Calculated properties

formula & symmetry & case & theory & result \\
\hline
Ga2Zn6Mg & Immm & - & r2SCAN & volume per atom 16.2 Å³/atom \\
AgSbOSe & P4/nmm & 121Sb Mössbauer spectrum & r2SCAN & Sb Mössbauer isomer shift with respect to InSb -8.55 mm/s; nuclear quadrupole coupling constant of antimony 2.65 mm/s; principal EFG component Vzz at the Sb site -6.04 ×10²¹ V/m²; Sb-site field-gradient asymmetry parameter 0.00 \\
Sn4IrNi3Sc2 & P-4m2 & - & r2SCAN & ħω_p 4.15 eV; r.m.s. Fermi speed 4.93 ×10⁵ m/s; ρ0λ product 14.8 ×10⁻¹⁶ Ω m²; lowest free-carrier plasma energy 4.07 eV; maximum Drude plasma frequency 4.19 eV; ρλ product along the best axis 14.2 ×10⁻¹⁶ Ω m² \\
YPbTlBr6 & P-31c & - & r²SCAN+rVV10 & electron DOS effective mass 5.2 m₀; CB effective density of states at 300 K 3e+20 cm⁻³; splitting between the lowest and second-lowest conduction bands 0.00 eV; hole effective mass mh* 1.1 m₀; mh* (DOS) 1.0 m₀; effective DOS Nv (T = 300 K) 2.7e+19 cm⁻³ \\
SrPtAl6 & P4/mmm & - & r2SCAN & formation energy from the elements -0.54 eV atom⁻¹ \\
Al2PdIr & P4/mmm & - & r2SCAN & DOS at EF 0.30 per eV per atom \\
CsCl-type AgLi & Pm-3m & - & r2SCAN & Ag 4d PDOS per atom integrated over occupied states 9.9; EF-referenced center of mass of the occupied Ag 4d partial DOS -4.95 eV \\
CsTi2Br7 & P21/m & - & r²SCAN+U+rVV10 & Cs 5p PDOS per atom integrated over occupied states 6.0; Cs 5p-band center vs. VBM (occupied states) -7.35 eV; Ti 3d PDOS per atom integrated over occupied states 2.5; Ti 3d-band center vs. VBM (occupied states) -1.91 eV; Br 4p PDOS per atom integrated over occupied states 5.4; Br 4p-band center vs. VBM (occupied states) -2.36 eV \\